We ran PET-OMat-S (machine-learned potential) on Zn3PbSSe3 (Cm) and found that its formation enthalpy is -0.59 eV/atom.
We ran WC on Sn4SSe2Te (C2/m) (remark: doubtful: it includes the strain energy of another functional's geometry) and found that its formation enthalpy is -0.39 eV/atom.
When Ru2Ag (I4/mcm) is calculated with PET-MAD-S 1.6 (machine-learned potential), the formation enthalpy is 0.98 eV/atom.
When KTlGe2Br6 (R3) is calculated with AM05 (remark: doubtful: it includes the strain energy of another functional's geometry), the formation enthalpy is -0.90 eV/atom.
We ran GGA-PBEsol on HfRh2Zn (Fm-3m) and found that its formation enthalpy is -0.82 eV/atom.
When Bi2SrBaO2Se3 (Cm) is calculated with r2SCAN meta-GGA, the formation enthalpy is -1.69 eV/atom.
We ran GGA-PBEsol on Sr3AsCl3 (Pm-3m) and found that its formation enthalpy is -2.07 eV/atom.
We ran r²SCAN+rVV10 on CuLu3O6 (P-1) and found that its formation enthalpy is -3.12 eV/atom.
We ran AM05 on Ni2TaSi2 (I4/mmm) and found that its formation enthalpy is -0.61 eV/atom.
When GaCd2AgO4 (I-42m) is calculated with r²SCAN+rVV10, the formation enthalpy is -1.28 eV/atom.
When Zr3TiO (Pm-3m) is calculated with rSCAN (remark: doubtful: it includes the strain energy of another functional's geometry), the formation enthalpy is -1.19 eV/atom.
We ran GGA-PBEsol on Zr2TaSi3C6 (P3m1) and found that its formation enthalpy is 0.01 eV/atom.